First-principles data

When the reaction Al(CH3CH(CH2)CH3)Cl2* → Al(CH3CH(CH2)CH3)Cl* + Cl* on Al/Cu-terminated η2-CuAl(001) (axes b < c < a) is calculated with harmonic transition-state theory on rev-vdW-DF2 (remark: this method missed its lab check on barriers), the log10(k_f/s⁻¹) at 200 °C is 6.9, the log10(k_f/s⁻¹) at 300 °C is 8.0, the log10(k_f/s⁻¹) at 400 °C is 8.8, the base-10 logarithm of the per-site reverse rate constant in s⁻¹ at 300 °C and unit coverages is 9.5 and the log10 of the reactive sticking coefficient at 300 °C is 0.0.